{"compound": "tetragonal UPS", "space_group": "No. 129", "method": "HISS", "largest spin moment on one atom [μB]": 1.852, "observed": "ordered moment 1.6 μB (ZrSiS type, for U)"}
{"compound": "SrCuCo2F8", "space_group": "Cmmm", "system": "(010) surface, 10.8 Å film", "method": "r²SCAN", "remark": "doubtful", "surface energy [J/m²]": 0.40}
{"compound": "tetragonal Ca4GeP", "space_group": "No. 123", "system": "calcium-site scandium, site fraction 1/16", "method": "r²SCAN", "lattice constant a [Å]": 4.911, "lattice constant c [Å]": 6.926, "mean distance from the doped site to its 4 nearest neighbours [Å]": 2.861, "change in volume per atom [%]": -2.079}
{"compound": "IrCo14Ni", "space_group": "P4/mmm", "system": "Ga substituting for Co (site 5 of 5), 1 in 28", "method": "r²SCAN+rVV10", "density of states within about 0.4 eV of the Fermi level [states/eV per atom]": 0.794, "spin polarisation near the Fermi level [%]": -64.97, "largest spin moment on one atom [μB]": 2.001}
{"compound": "TlGeF2Br", "space_group": "P21/m", "system": "sheet, 3 layers", "method": "HSE", "remark": "doubtful: the cell may not be fully relaxed", "computed band gap [eV]": 3.39}
{"compound": "rhombohedral perovskite LaAlO3", "system": "aluminum-site molybdenum, site fraction 1/8", "method": "r²SCAN", "net spin moment of the cell [μB]": 3}
{"compound": "CaMgAuIn", "system": "thin (110)-oriented layer, slab thickness of about 12 Å, surface indexed in the ordered cell", "method": "optB88-vdW", "density of states within about 0.2 eV of the Fermi level [states/eV per atom]": 0.553}
{"compound": "orthorhombic Rb2LiVS4", "space_group": "No. 70", "system": "vanadium-site titanium, site fraction 1/4", "method": "DD-r²SCANH", "remark": "doubtful: the run may have ended in a false, metastable or unconverged electronic or spin state", "computed widest gap near the Fermi level [eV]": 2.814, "net spin moment of the cell [μB]": 0.000, "largest spin moment on one atom [μB]": 0.099}
{"compound": "cubic TiCoNiGa", "space_group": "No. 216", "system": "titanium-site molybdenum, site fraction 1/8", "method": "r²SCAN", "lattice constant a [Å]": 5.852, "mean distance from the doped site to its 8 nearest neighbours [Å]": 2.536, "change in volume per atom [%]": 0.350}
{"compound": "(010) orthorhombic InAlS2 surface", "space_group": "No. 46", "system": "18.0 Å thick layer", "method": "mBEEF", "ionization energy [eV]": 5.26}
{"compound": "InGa3P2As2", "space_group": "Pmm2", "system": "Sn substituting for In (next to 2 As and 2 P), 1 in 4", "method": "MACE-MPA-0 (machine-learned potential)", "substitution energy [eV]": 0.59}
{"compound": "tetragonal Fe7Co", "space_group": "No. 123", "method": "vdW-DF2", "volume [Å³ per atom]": 12.2}
{"compound": "(101) tetragonal Cr2Rh3Zn surface", "space_group": "No. 123", "system": "11.3 Å thick layer", "method": "GGA-PBEsol", "remark": "doubtful", "work function [eV]": 4.44}
{"compound": "hexagonal CuZnAs", "space_group": "No. 186", "method": "r²SCAN+SOC", "density of states within about 0.4 eV of the Fermi level [states/eV per atom]": 0.073}
{"compound": "trigonal Sn3Br2I4", "space_group": "No. 164", "system": "bromine-site selenium, 25% Se-doped", "method": "BEEF-vdW", "remark": "doubtful", "net spin moment of the cell [μB]": 0.440, "largest spin moment on one atom [μB]": 0.166}
{"compound": "tetragonal WPdNi6", "space_group": "No. 123", "system": "palladium-site indium, site fraction 1/4", "method": "GGA-PBEsol", "density of states within about 0.4 eV of the Fermi level [states/eV per atom]": 0.918}
{"compound": "tetragonal BaAg4As2", "space_group": "No. 136", "method": "r²SCAN", "volume [Å³ per atom]": 21.5}
{"compound": "Pd2AgGa", "space_group": "P4/mmm", "system": "(110) surface, 4.1 Å film", "method": "PET-OMat-S (machine-learned potential)", "surface energy [J/m²]": 1.00}
{"compound": "Mg2Ge2PAs3", "space_group": "C2", "method": "mTASK", "remark": "doubtful", "electron effective mass [electron masses]": 0.48}
{"compound": "MoGaO4", "space_group": "I41md", "system": "(110) surface, 6.9 Å film", "method": "HSE", "electron affinity [eV]": 5.06}
{"compound": "(0001) rhombohedral NiSnSb surface", "space_group": "No. 166", "system": "14.1 Å thick layer", "method": "GGA-PBEsol", "surface energy [J/m²]": 0.56}
{"compound": "B2 PdAl", "space_group": "Pm-3m", "system": "Nb substituting for Al, 1 in 16", "method": "LDA", "density of states within about 0.4 eV of the Fermi level [states/eV per atom]": 0.445}
{"compound": "trigonal W2Al", "space_group": "No. 164", "method": "SevenNet-l3i5 (machine-learned potential)", "lowest optical phonon at the zone centre (negative if imaginary) [cm⁻¹]": 71.93}
{"compound": "D022 TaAl3", "space_group": "No. 139", "system": "aluminum-site beryllium (site 1 of 2), site fraction 1/27", "method": "r²SCAN", "substitution energy [eV]": 0.54}